Simulation summary

When Li3VO4 (lithium orthovanadate) in Pnma is calculated with r²SCAN, the density of states effective mass for electrons is 25 m_0, the effective conduction band density of states (300 K) is 3.1e+21 per cm³, the energy separation to the next conduction band is 0.00 eV, the m_h is 6.1 m_0, the m_dh* is 14 m_0 and the effective density of states at the valence band edge at 300 K is 1.4e+21 per cm³. When AgSn4Te5 in I4/mmm is calculated with r2SCAN+rVV10, the enthalpy of formation is -0.22 eV/atom. When Eu2RuH6 in Fm-3m is calculated with r²SCAN, the bulk modulus B is 56 GPa. When Y2Ga3 in Fdd2 is calculated with r²SCAN, the D(E_F) is 0.62 per eV per atom. When NaIr4S8 in Cm is calculated with r²SCAN, the enthalpy of formation is -0.64 eV/atom. We ran r2SCAN+rVV10 on Bi6AtO12 in R-3 and found that its total spin magnetization with SOC is 0.98 μB per formula unit. When KLa2TaO6 in C2/m is calculated with HSE06, the calculated energy gap is 5.33 eV. We ran r²SCAN on VSbO4 (vanadium antimonate) in P2_1/c and found that its conduction-band effective mass is 6.30 m_0.